rev-vdW-DF2//r2SCAN+rVV10 run on amorphous HfO2 with 6.7 OH per nm², carrying the product of Ru(chd)(CO)3 → Ru(chd)(CO)2* + CO, reaction Ru(chd)(CO)2* + H2 → RuH(CO)2(chd·H)* (and then RuC8H10O2 leaves to the gas), 1.19 nm² cell (remark: not checked against measurements; one patch of a glass that a learned potential made) finished: final-state energy with products adsorbed, relative to reactants at infinite separation = -0.26 eV, E(separated products) − E(separated reactants) = 0.62 eV, byproduct desorption energy, E_des = 0.88 eV
transition-state theory on HSE06-D3(BJ)//r2SCAN+rVV10 run on amorphous SiO2 surface with an OH density of 4.1 nm⁻², reaction [C8H18O3P]* + Ru(tmm)(CO)3 → [C8H18O3P]Ru(tmm)(CO)2* + CO (Ru(tmm)(CO)3 = tricarbonyl(trimethylenemethane)ruthenium) at a full inhibitor layer of octylphosphonic acid (bound by OctPO3H2 + OH* → PC8H18O3* + H2O; 4.1 per nm²), less one molecule per cell,, 1.45 nm² cell, gas at 10 Pa (remark: not checked against measurements; an unconfirmed saddle; one patch of a glass that a learned potential made; the reference layer relaxed to a lower form; the separated products may be too high; the slab has a lower form; with estimated vibrations) finished: log10(r_net / s⁻¹) per site at 150 °C, competing reactions neglected = -22.7, log10(r_net / s⁻¹) per site at 250 °C, competing reactions neglected = -18.7, log10(r_net / s⁻¹) per site at 350 °C, competing reactions neglected = -16.0
transition-state theory on rev-vdW-DF2//r2SCAN+rVV10 run on bare Ru(0001) slab, reaction C5H14NSi* → CH2* + C4H12NSi* at a full inhibitor layer of (dimethylamino)trimethylsilane (bound by SiMe3(NMe2) → SiC5H14N* + ½ H2; 1.9 per nm²), 1.57 nm² cell (remark: r2SCAN+rVV10 missed its lab check on layers' densities and losses; a lower path may exist; with estimated vibrations) finished: Arrhenius Ea of the forward reaction at 250 °C = 0.22 eV, 250 °C rate constant in the forward direction, as log10(k/s⁻¹) = 10.8, log10 of the forward turnover frequency in s⁻¹ at 250 °C, neglecting the reverse reaction = 10.8
optB88-vdW//r2SCAN+rVV10 run on H-capped silicon (100)-(2×1) surface, one H on each atom of the dimers, reaction Si-H* + Ru(acac)2(CO)2 → Si-Ru(acac)(CO)2* + Hacac (Ru(acac)2(CO)2 = bis(acetylacetonato)dicarbonylruthenium), 2.36 nm² cell (remark: not checked against measurements) finished: final-state energy with products adsorbed, relative to reactants at infinite separation = -0.79 eV, E(separated products) − E(separated reactants) = -0.63 eV, byproduct desorption energy, E_des = 0.16 eV
transition-state theory on r2SCAN+rVV10 run on bare Pt(111) slab, MoCl5 adsorbed on a full inhibitor layer of butanal (bound by butanal → C4H7O* + ½ H2; 5.4 per nm²), 1.67 nm² cell (remark: not checked against measurements; the adsorbed precursor is ionized, so this holds only at about one per cell; the reference layer relaxed to a lower form; with estimated vibrations) finished: Arrhenius activation energy for molecular desorption (400 °C) = 0.79 eV, base-10 logarithm of the Arrhenius A factor for non-dissociative desorption in s⁻¹ at 400 °C = 16.8, log10 of the molecular desorption rate constant in s⁻¹ at 250 °C = 9.2, log10 of the molecular desorption rate constant in s⁻¹ at 400 °C = 10.9, log10 of the molecular desorption rate constant in s⁻¹ at 550 °C = 12.0
optB88-vdW//r2SCAN+rVV10 run on hydroxylated hexagonal La2O3(0001) (10.0 OH/nm²), reaction O-H* + MoO2Cl2 → O-MoOCl2(OH)*, 1.20 nm² cell (remark: r2SCAN+rVV10 missed its lab check on barriers; a higher saddle may lie on the way; other bonds change too; the saddle may be that of another motion; the slab has a lower form; the surface has many forms, and lower ones may exist) finished: transition-state level, with the zero of energy at the separated reactants = -2.05 eV
transition-state theory on r2SCAN+rVV10 run on bare Cu(111), reaction [C4H7O2]* + Ru(tmm)(CO)3 → [C4H7O2]Ru(tmm)(CO)2* + CO (Ru(tmm)(CO)3 = tricarbonyl(trimethylenemethane)ruthenium) at a full inhibitor layer of butanoic acid (bound by nPrCOOH → C4H7O2* + ½ H2; 6.1 per nm²), less one molecule per cell,, 1.48 nm² cell, gas at 10 Pa (remark: not checked against measurements; an unconfirmed saddle; the separated products may be too high; with estimated vibrations) finished: log10(r_net / s⁻¹) per site at 150 °C, competing reactions neglected = -24.2, log10(r_net / s⁻¹) per site at 250 °C, competing reactions neglected = -19.8, log10(r_net / s⁻¹) per site at 350 °C, competing reactions neglected = -16.8
HSE06-D3(BJ)//r2SCAN+rVV10 run on amorphous Al2O3 surface with an OH density of 7.2 nm⁻², reaction O-H* + Si3H8 → O-SiH(SiH3)2* + H2, 1.11 nm² cell (remark: r2SCAN+rVV10 missed its lab check on barriers; a higher saddle may lie on the way; an unconfirmed saddle; includes a surface proton's move; one patch of a glass that a learned potential made; other bonds change too; the slab has a lower form) finished: barrier height measured from the adsorbed state = 1.24 eV